1. Sc₂CF₂ in P-3m1: HSE06 hybrid DFT (remark: doubtful) hole mass (harmonic mean over directions) 1.029 m_e
2. AlBPSb in P3m1: GGA-PBEsol hole mass (harmonic mean over directions) 0.276 m_e, shear modulus (Hill average) 58.70 GPa, Young's modulus (Hill average) 144.9 GPa, elastic constant C11 181.5 GPa, elastic constant C12 48.94 GPa
3. CdAs₂PbO₆ in R3: GGA-PBEsol (remark: doubtful) hole mass (harmonic mean over directions) 3.892 m_e
4. SrCa₃TeS₃ in Amm2: r2SCAN meta-GGA hole mass (harmonic mean over directions) 0.470 m_e, highest zone-centre vibration of the computed cell 262.4 cm⁻¹, energy of mixing from SrCa3S4 and SrCa3Te4 in the Cmmm structure 65.49 meV/atom
5. Hf₂SnS₄Se₂ in Cm: r2SCAN-L hole mass (harmonic mean over directions) 1.035 m_e
6. LiAuAs₂ in C2/m: r2SCAN+rVV10 (remark: doubtful: the gap is so narrow that the bands may be inverted) hole mass (harmonic mean over directions) 0.295 m_e
7. YNbO₄ in P2/c: GGA-PBEsol hole mass (harmonic mean over directions) 1.721 m_e, shear modulus (Hill average) 69.51 GPa, Young's modulus (Hill average) 182.3 GPa, highest zone-centre vibration of the computed cell 792.8 cm⁻¹, Poisson's ratio (Hill average) 0.311, longitudinal speed of sound in a polycrystal 6.693 km/s
8. BaBi₂O₆ in P-31m: r2SCAN+D3(BJ) (remark: doubtful) hole mass (harmonic mean over directions) 2.381 m_e
9. HfSnPtSe6 in P312: r2SCAN+rVV10 hole mass (harmonic mean over directions) 0.928 m_e, highest zone-centre vibration of the computed cell 229.6 cm⁻¹
10. RaHfO₃ in Pm-3m: OFR2 (remark: doubtful) hole mass (harmonic mean over directions) 1.321 m_e
11. CuGeNO in Pmc2₁: mBEEF (remark: doubtful) hole mass (harmonic mean over directions) 1.150 m_e
12. ScNbO₄ in C2/c: GGA-PBEsol (remark: doubtful) hole mass (harmonic mean over directions) 2.259 m_e